DFT results

r²SCAN run on ScPt4Al3 (space group R-3m, no. 166), neutral vacant Sc site (Va_Sc), 32-atom supercell finished: D(E) averaged from about 0.4 eV below to about 0.4 eV above EF = 0.326 states/eV per atom
r²SCAN+rVV10 run on WMoSe4 (space group R3m, no. 160), neutral Mo-on-Se antisite defect (Mo_Se) (site 4 of 4), 24-atom supercell finished: total magnetic moment per cell = 2 μB, maximum site-projected spin moment = 1.906 μB
r²SCAN+SOC run on CaZr3N4 (space group P63/mmc), neutral Ca vacancy, 48-atom cell finished: D(E) averaged from about 0.4 eV below to about 0.4 eV above EF = 0.213 states/eV per atom
HSE03 run on MgCuAs(11-20) slab (space group P3m1, no. 156), thickness t = 8.2 Å finished: calculated band-gap energy = 0.58 eV
r²SCAN run on Ca2Au2Al(100) slab (space group C2/c, no. 15), thickness t = 9.8 Å finished: specific surface energy = 0.66 J/m²
SCAN+rVV10 run on Nb5Te4 (space group I4/m, no. 87) finished: D(E) averaged from about 0.4 eV below to about 0.4 eV above EF = 0.593 states/eV per atom
PBEsol run on YCuIn5 (space group P4/mmm), neutral Cu-on-In antisite (12-fold site), 28-atom cell, from the pure elements (remark: doubtful) finished: E_form = 0.61 eV
HSE06 run on Ca2In4O7N (space group P1, no. 1), middle impurity pair finished: calculated HOMO-LUMO energy gap ΔEHL = 0.924 eV, total magnetic moment per cell = 2 μB, maximum site-projected spin moment = 0.699 μB
r²SCAN run on MgTi2Ir2Co2Al (space group P-4m2, no. 115), neutral Co-on-Mg antisite defect (Co_Mg), 32-atom supercell finished: D(E) averaged from about 0.4 eV below to about 0.4 eV above EF = 0.353 states/eV per atom, DOS spin polarization near EF = 45.40 %, total magnetic moment per cell = 7.018 μB, maximum site-projected spin moment = 2.009 μB
PBEsol run on Hf2Mo2C3(001) slab (space group C2/m, no. 12), thickness t = 15.6 Å finished: D(E) averaged from about 0.2 eV below to about 0.2 eV above EF = 0.508 states/eV per atom
r²SCAN run on CuSO4, 2D sheet finished: maximum site-projected spin moment = 0.669 μB
PET-OMAD-S (machine-learned potential) run on Ag3Cu (space group P4/nmm) finished: lowest ω_opt(Γ) (< 0 if imaginary) = 51.12 1/cm
mBEEF run on InGaBi2 (space group C2/m), (110) surface, 12.8 Å film (remark: doubtful: it includes the strain energy of another functional's geometry) finished: specific surface energy = 0.37 J/m²
PBEsol run on Mg14MnBi (space group P-6m2, no. 187), neutral Mn-on-Mg antisite defect (Mn_Mg) (next to 10 Mg and 2 Mn), 32-atom supercell (remark: doubtful) finished: total magnetic moment per cell = 10.16 μB
rev-vdW-DF2 run on Ca3LaAl8 (space group R3m, no. 160), neutral vacant Ca site (Va_Ca) (next to 12 Al, 1 Ca and 3 La), 48-atom supercell, referenced to the pure elements (remark: doubtful: it includes the strain energy of another functional's geometry) finished: E_form = 1.94 eV
HSE06 run on Ti6Ni7 (space group R-3m, no. 166) finished: calculated band-gap energy = 0.00 eV
PBEsol run on M-type GdTaO4 (space group C2/c), (010) surface, 16.5 Å film finished: CBM depth below vacuum = 4.48 eV
PET-OMat-S (machine-learned potential) run on HfNi2Si2 (space group I4/mmm, no. 139) finished: E_form = -0.76 eV/atom
SevenNet-l3i5+D3(BJ) (machine-learned potential) run on beta-cristobalite SiO2 (space group I-42d, no. 122), neutral vacant Si site (Va_Si), 24-atom supercell, O-rich conditions finished: E_form = 7.36 eV
LDA+U+SOC run on EuAu2Ge2(100) slab (space group I4/mmm, no. 139), thickness t = 4.4 Å finished: work function = 4.47 eV
PET-OMat-S (machine-learned potential) run on NbVMo3 (space group C2/c), Ti substituting for Mo (next to 7 Mo, 6 Nb and 1 V), 1 in 18 finished: substitution energy E_sub = 0.01 eV
HSE06 run on LaInOSe2(100) slab (space group P4/nmm, no. 129), thickness t = 8.2 Å finished: ionization potential = 5.22 eV
PBEsol run on MgZn2S3 (space group P31m, no. 157), Br at the S position (Br_S) (next to 4 Zn), sublattice concentration 1/18 finished: substitution energy E_sub = 1.90 eV
r²SCAN run on MnRu5Ga4 (space group P4/mmm), (101) surface, 11.7 Å film (remark: doubtful) finished: magnetic moment per atom = 0.34 Bohr magnetons per atom